Simulation summary

DD-PBE0 on HSE06 geometries gives a Pb-for-Hf substitution in monoclinic hafnium oxide (P21/c) (charge -1, spin 1/2, about C1 symmetry, nucleus: O with 3 Hf at 2.08 to 2.21 Å and 1 Pb at 2.40 Å, 2.4 Å from the atom with the most spin) (remark: this charge is never the stable one) an isotropic hyperfine parameter a for ¹⁷O of -42.3 MHz, an A_dip(¹⁷O) (A∥ = A_iso + 2A_dip) of -8.59 MHz, an electric quadrupole interaction constant eQV_zz/h of O-17 of -1.22 MHz and a Voronoi spin population of the atom of 0.060 electrons.

PBEsol on HSE06 geometries gives Ge on Al's site next to Hf on Al's site in α-Al2O3 (R-3c) (charge +1, spin 1/2, about C3 symmetry, nucleus: O with 2 Al at 1.83 Å and 1 Hf at 2.06 Å, 2.34 Å from the atom with the most spin, mean of 3 alike) (remark: this charge is never the stable one) an isotropic hyperfine parameter a for ¹⁷O of -64.3 MHz, an A_dip(¹⁷O) (A∥ = A_iso + 2A_dip) of -17.5 MHz, an electric quadrupole interaction constant eQV_zz/h of O-17 of -2.26 MHz and a Voronoi spin population of the atom of 0.113 electrons.